Calculated properties

r²SCAN+rVV10 predicts that a 6-atom Au cluster on graphene (lowest form found, unreacted with the surface) (remark: this method missed its lab check) has an E_b/n relative to isolated adatoms (positive = attractive) of 1.85 eV, a formation energy per atom with respect to bulk metal of 1.47 eV, an energy released per atom on forming the adsorbed cluster from free gas-phase atoms (positive if exothermic) of 2.35 eV, an E_frag (4 + 2 atoms, fragments adsorbed) of 2.50 eV and an E_frag (3 + 3 atoms, fragments adsorbed) of 3.73 eV.
ωB97M-V/SMD//B3LYP-D4 gives water-induced Si–Cl bond scission in the SiH(SiH3)2–Cl cluster model of post-halogen-etch Si in aqueous media (in neat water with 3 additional explicit waters, associative route) (remark: this method missed its lab check) an electronic complexation energy (reactant complex minus separated reactants) of -27.1 kJ/mol, a ΔE_elec of the intermediate (adduct) vs. separated reactants of -33.0 kJ/mol, a relative electronic energy of transition state 2 (Si-Cl scission and H transfer, separated reactants as zero) of -22.5 kJ/mol and an E_elec(PC) rel. to isolated reactants of -40.1 kJ/mol.
rev-vdW-DF2 with spin-orbit coupling gives the polar AbA BcB configuration of parallel bilayer WS2 (4 GPa pressure applied perpendicular to the layers, first letter is the lowest site, anion sites in capitals) (remark: not checked against measurements) a vacuum-aligned VBM at Γ (upper-side vacuum) of -5.352 eV, a contribution of layer 1 from the bottom to the valence band maximum of 45 %, a contribution of layer 2 from the bottom to the valence band maximum of 55 %, a conduction band edge E_c at 0.53 of the Γ–K distance from the zone center, relative to the vacuum level on the upper side of -4.329 eV, a layer-projected weight of the conduction band minimum (CBM) on layer 1 from the bottom of 69 % and a layer-projected weight of the conduction band minimum (CBM) on layer 2 from the bottom of 31 %.
RPBE//rev-vdW-DF2 predicts that the reaction 49/6 NiAl(s) + Ni(tmeda)Cl2(g) → 11/6 Ni5Al3(s) + 2 AlN(s) + 2 C(s) + 1/3 [AlCl3]2(g) + 4 CH4(g) (tmeda: tetramethylethylenediamine) (remark: this method missed its lab check, putting depositions too far uphill) has an electronic energy of reaction of -7.34 eV, a free energy change of the reaction at 200 °C, 1 bar of each gas of -9.83 eV, a free energy change of the reaction at 300 °C, 1 bar of each gas of -10.26 eV and a free energy change of the reaction at 400 °C, 1 bar of each gas of -10.68 eV.
r2SCAN predicts that the Mn_i defect in rutile SnO2 (remark: a lower state may be missing) has an unpaired electron number in the q = +4 state of 3, an unpaired electron number in the q = +3 state of 4, an unpaired electron number in the q = +2 state of 5, a Mn site-projected magnetic moment inside the PAW augmentation sphere, defect charge +4 of 2.83 μB, a Mn site-projected magnetic moment inside the PAW augmentation sphere, defect charge +3 of 3.65 μB and a Mn site-projected magnetic moment inside the PAW augmentation sphere, defect charge +2 of 4.33 μB.
HSE06 on r²SCAN+rVV10 geometries predicts that the 180° polarization domain wall on the (100) plane of orthorhombic Hf0.5Zr0.5O2 (space group No. 29, Pca2_1) (with the tetragonal pattern kept and the polar layers in register, cations ordered in planes that alternate along c, at -2% biaxial strain across the polar axis) (remark: not checked against measurements; the cell's two walls differ) has a domain wall energy of 242.2 mJ/m² and a domain-wall migration barrier for a one-step shift of the whole wall, with O staying in its cation tetrahedron of 78.1 mJ/m².
ωB97X-D3(BJ) predicts that gaseous BH2(NHtBu)⁺ (doublet, cation of: (tert-butylamino)borane) has a zero-point energy of 4.307 eV.
ωB97M-V/SMD//B3LYP-D4 with 12 explicit outer waters predicts that the [In(C9H6NO)(H2O)4]²⁺ complex in water (octahedral, singlet, ligand bound by 1 phenolic O and 1 ring N; ligand, in any protonation state: 8-hydroxyquinolinate) has a total IAO charge on the outer water molecules of 0.60 e.
r2SCAN gives Al at an Ta site in a-Ta4N (mean across local environments, one per site) (remark: a learned potential made the glass) a Q_B(Al) of 0.89 e, a volume of the Bader basin of Al of 10.7 Å^3, a magnetic moment on Al of 0.0 μB and a minimum interatomic distance to Al of 2.12 Å.
rev-vdW-DF2 gives a 3-layer stack of MoSi2N4 in AbBcBbA BaAcAaB AbBcBbA stacking (stacking written from the bottom layer up, anion sites capitalized) (remark: not checked against measurements) an average electrostatic potential at the atoms of layer 2 relative to those of layer 1 (layers numbered from the bottom) of 5.4 mV and an average electrostatic potential at the atoms of layer 3 relative to those of layer 2 (layers numbered from the bottom) of -5.4 mV.
ωB97M-V//ωB97X-D3(BJ) gives the gas-phase dissociative electron attachment e⁻ + PCl2(NHMe) → PCl2⁻ + NHMe (remark: not checked against measurements) a thermodynamic threshold (T = 0 K) of 1.73 eV.
B2GP-PLYP-D3(BJ)//ωB97X-D3(BJ) gives gaseous CHF2Br (name: bromodifluoromethane) (remark: not checked against measurements; not a one-electron transition, so may not be a spectrum's first strong band) a vertical detachment energy (VDE) of the anion as a loosely bound fragment complex of 3.77 eV.
r2SCAN predicts that interstitial molecular O2 in amorphous In-Ga-Zn-O with In:Ga:Zn of 1:3:6 (adjacent to a void, where the charge 0 state is a triplet O2 molecule with no metal bound to either O) (remark: a learned potential made the glass; not checked against measurements, and a related check on crystals missed; one site in one model) has a (0/2−) thermodynamic transition level below the conduction band edge of 0.31 eV, a (0/1−) thermodynamic transition level below the conduction band edge of 0.20 eV and a (1−/2−) thermodynamic transition level below the conduction band edge of 0.42 eV.
HSE06 predicts that the P_Si–F_C pair in 4H-SiC (4H polytype, charge +1, spin 1/2, on the hexagonal site of Si and the quasi-cubic site of C, about C1 symmetry, nucleus: F with 2 Si at 1.77 Å, part of the defect, 2.58 Å from the atom with the most spin) (remark: in a test radical the isotropic part was over 25% off the all-electron value) has a ¹⁹F principal hyperfine coupling constant (smallest in magnitude) of 389 MHz, an intermediate-magnitude principal value of the ¹⁹F hyperfine tensor of 402 MHz, a largest-magnitude ¹⁹F HFC tensor principal component of 519 MHz and a core-polarisation correction to a_iso(¹⁹F) of -21.5 MHz.
r2SCAN gives a Ga atom (bonded to 4 O; 3.03 Å from the defect) at interstitial H (charge -1; as H on metal; nearest metals In at 1.8 Å, Zn at 2.0 Å, Ga at 2.9 Å, Ga at 3.0 Å and Ga at 3.2 Å) in amorphous InGaZnO4 (remark: such values missed their lab check; a learned potential made the glass; usually not the lowest form at this charge; includes a lasting rearrangement of the glass) a quadrupole interaction constant C_Q of the ⁷¹Ga nucleus of -13.0 MHz and a quadrupolar asymmetry of 0.43.
PBE0-D3(BJ)/SMD//B3LYP-D4 gives the aqueous reaction with reactants HF and Si(OH)4 and products H2O and SiF(OH)3 (1 M undissociated species in pure water, implicit solvent only) (remark: checked against only a few measurements; the continuum hydrates HF too weakly) a Gibbs free energy of reaction at 25 °C of -32.8 kJ/mol.